First-principles data

When RbSb3O4I2 (space group P1) is calculated with r²SCAN, the mass per unit volume is 4.66 g/cm^3, the decomposition energy ΔEd (compound minus competing phases) is 72 meV atom⁻¹ and the crystal binding energy relative to isolated atoms is 3.48 eV per atom. We ran r²SCAN on K2MgPd2 (space group P4/nmm) and found that its mass per unit volume is 3.00 g/cm^3, its decomposition energy ΔEd (compound minus competing phases) is 135 meV atom⁻¹, its crystal binding energy relative to isolated atoms is 2.54 eV per atom and its density of states at the Fermi level is 0.44 per eV per atom. When CsY(TeO3)2 (space group P21/c) is calculated with r²SCAN, the mass per unit volume is 4.90 g/cm^3, the decomposition energy ΔEd (compound minus competing phases) is 10 meV atom⁻¹ and the crystal binding energy relative to isolated atoms is 4.66 eV per atom. We ran rev-vdW-DF2 on YSeI (space group Pmmn) and found that its mass per unit volume is 4.70 g/cm^3 and its decomposition energy ΔEd (compound minus competing phases) is 1 meV atom⁻¹. We ran GGA-PBE on BaGaPbH (space group P3m1) and found that its mass per unit volume is 6.68 g/cm^3, its decomposition energy ΔEd (compound minus competing phases) is 29 meV atom⁻¹, its crystal binding energy relative to isolated atoms is 2.86 eV per atom and its density of states at the Fermi level is 0.01 per eV per atom. When TiO2 (rutile, P42/mnm) is measured, the density is 4260 kg/m³ (298 K) and the cohesive energy is 6.63 eV per atom. When TiO2 (space group P21/c) is calculated with r²SCAN, the mass per unit volume is 4.30 g/cm^3, the decomposition energy ΔEd (compound minus competing phases) is 13 meV atom⁻¹ and the crystal binding energy relative to isolated atoms is 6.77 eV per atom. We ran r²SCAN on thortveitite-type Ca2As2O7 (space group C2/m) and found that its mass per unit volume is 3.59 g/cm^3 and its crystal binding energy relative to isolated atoms is 4.98 eV per atom. When LiNiH3 (space group Cmcm) is calculated with r²SCAN, the mass per unit volume is 3.40 g/cm^3, the decomposition energy ΔEd (compound minus competing phases) is 77 meV atom⁻¹, the crystal binding energy relative to isolated atoms is 2.86 eV per atom and the density of states at the Fermi level is 0.10 per eV per atom.